Crystal	Symmetry	System	Functional	Remark	Surface energy σ [J/m^2]
La2LuScO6	R3	(0001) surface	DFT-r2SCAN	-	1.02
orthorhombic Mg2 O3 Zn1 (130) surface	Immm	-	DFT-r2SCAN	-	1.00
cubic Au1 Be1 (111) surface	Pm-3m	-	DFT-r2SCAN	-	1.15
cubic C1 Lu1 Ru3 (111) surface	Pm-3m	-	DFT-r2SCAN	-	2.53
orthorhombic N5 Na1 Ta3 (010) surface	Cmcm	-	DFT-PBE	-	0.84
orthorhombic Ge2 La1 Ni1 (110) surface	Cmcm	no spin	DFT-r2SCAN	-	1.18
tetragonal Ca2 La1 N1 Si1 (110) surface	P4/mmm	-	r2SCAN+rVV10	-	0.98
MoNi4	I4/m	(121) surface, no spin	DFT-r2SCAN	-	2.50
orthorhombic Cl3 Li2 Tl1 (010) surface	Immm	-	r2SCAN+rVV10	-	0.25
akermanite dicalcium magnesium disilicate (101) surface	-	-	DFT-r2SCAN	-	1.01
orthorhombic Cs1 Ge2 Pt2 (001) surface	Fmmm	another cut	DFT-PBE	-	0.43
GeAs	I4mm	(110) surface	r2SCAN+rVV10	-	0.63
RbPd2S2	I4/mmm	(101) surface	DFT-r2SCAN	-	0.06
cubic Al1 Pt2 Zr1 (110) surface	Fm-3m	-	DFT-r2SCAN	-	1.34
hexagonal Ac1 Br1 S1 (10-12) surface	P63mc	-	r2SCAN+rVV10	perhaps lowered by a distortion	0.49
tetragonal Pt5 Si1 (103) surface	I4/mcm	-	DFT-r2SCAN	-	1.47
Heusler Ni2HfAl (110) surface	-	no spin	DFT-r2SCAN	-	1.90
V6C2N	P-31m	(0001) surface	DFT-r2SCAN	-	3.44
chalcostibite copper antimony disulfide (102) surface	Pnma	-	DFT-PBE	-	0.26
tetragonal Al4 Ca1 (101) surface	I4/mmm	-	DFT-PBE	perhaps lowered by a distortion	0.77
O1-lithium titanium disulfide (01-12) surface	-	-	DFT-PBE	-	0.44
half-Heusler MgPtSb (111) surface	-	-	DFT-r2SCAN	-	0.90
YThH4	P4/mmm	(201) surface	r2SCAN+rVV10	-	1.41
rhombohedral Ba2 Pd3 Tl1 (11-20) surface	R-3m	another cut	DFT-r2SCAN	-	0.63